[rev-vdW-DF2] Langmuir–Hinshelwood step between Rh(hfac)* and O* forming Rh(CF3C(O)CC(CF3)O)* and OH* on Rh(100), hfac: hexafluoroacetylacetonate (remark: the barrier may be too low, as DFT didn't follow the whole path): transition-state C–H bond length for the bond being broken = 1.61 Å, H···O distance in the TS geometry (bond making) = 1.09 Å, modulus of the imaginary harmonic frequency of the transition structure on a rigid slab = 303 cm^-1, Bader charge on the adsorbate in the transition state (net) = -1.53 e, ZPE correction to the forward barrier = -0.11 eV
[rev-vdW-DF2] conversion of Ru(chd)(CO)3* to co-adsorbed Ru(cyclo[CH2CHCHCHCHCH])(CO)3* and H* on Ru(0001) covered beforehand with 3.8 CO per nm², 1.59 nm² cell, chd: 1,3-cyclohexadiene: transition-state C–H bond length for the bond being broken = 1.41 Å, modulus of the imaginary harmonic frequency of the transition structure on a rigid slab = 564 cm^-1, Bader charge on the adsorbate in the transition state (net) = -0.81 e, ZPE correction to the forward barrier = -0.19 eV
[rev-vdW-DF2] HCOOH(ad) → COOH(ad) + H(ad) on Cp/Ir(111) (Cp precoverage 1.9 × 10¹⁴ cm⁻²), 1.61 nm² cell (remark: the layer has a lower arrangement that the search missed): transition-state C–H bond length for the bond being broken = 1.27 Å, modulus of the imaginary harmonic frequency of the transition structure on a rigid slab = 199 cm^-1, Bader charge on the adsorbate in the transition state (net) = -0.10 e, ZPE correction to the forward barrier = -0.08 eV
[rev-vdW-DF2] the reaction Cu(iPr-amd)* → Cu(CH3CH(CH2)NC(CH3)NCH(CH3)CH3)* + H* on Al-terminated θ-CuAl2(001) precovered with 1.1 iPr-amd per nm², 1.83 nm² cell, iPr-amd: N,N'-diisopropylacetamidinate: transition-state C–H bond length for the bond being broken = 1.56 Å, modulus of the imaginary harmonic frequency of the transition structure on a rigid slab = 1266 cm^-1, Bader charge on the adsorbate in the transition state (net) = -2.08 e, ZPE correction to the forward barrier = -0.19 eV
[rev-vdW-DF2] the reaction Ni(CH2CHCH2)(Cp)* → Ni(cyclo[CCHCHCHCH])(CH2CHCH2)* + H* on Ni/Si-terminated NiSi(111) precovered with 2.6 N(CH3)2 per nm², 1.16 nm² cell (remark: the barrier may be too high, as the path starts above the reactants' lowest state; the layer rearranges into a higher form than its reference, and a lower one may exist): transition-state C–H bond length for the bond being broken = 1.85 Å, modulus of the imaginary harmonic frequency of the transition structure on a rigid slab = 577 cm^-1, Bader charge on the adsorbate in the transition state (net) = -1.14 e, ZPE correction to the forward barrier = -0.15 eV
[rev-vdW-DF2] Mo(acac)3* ⟶ Mo(CH3C(O)CC(CH3)O)(acac)2* + H* over Mo(110) at a precoverage of 9.1 O nm⁻², 1.75 nm² cell, acac: acetylacetonate (remark: the barrier may be too high, as the path starts above the reactants' lowest state): transition-state C–H bond length for the bond being broken = 1.43 Å, modulus of the imaginary harmonic frequency of the transition structure on a rigid slab = 843 cm^-1, Bader charge on the adsorbate in the transition state (net) = -1.44 e, ZPE correction to the forward barrier = -0.20 eV
[rev-vdW-DF2] the reaction N(CH3)3* → CH3N(CH2)CH3* + H* on Al-terminated D023-ZrAl3(110): transition-state C–H bond length for the bond being broken = 1.52 Å, modulus of the imaginary harmonic frequency of the transition structure on a rigid slab = 1328 cm^-1, Bader charge on the adsorbate in the transition state (net) = -0.78 e, ZPE correction to the forward barrier = -0.19 eV
[rev-vdW-DF2] reaction Co(iPr-amd)2* → Co(CH3CH(CH3)NC(CH3)NC(CH3)CH3)(iPr-amd)* + H* on Co/Si-terminated CoSi(100) precovered with 3.8 I per nm², 1.56 nm² cell, iPr-amd: N,N'-diisopropylacetamidinate (remark: the program warned about an electronic state; the search may have missed a lower arrangement of the layer): transition-state C–H bond length for the bond being broken = 1.82 Å, modulus of the imaginary harmonic frequency of the transition structure on a rigid slab = 202 cm^-1, Bader charge on the adsorbate in the transition state (net) = 0.62 e, ZPE correction to the forward barrier = -0.15 eV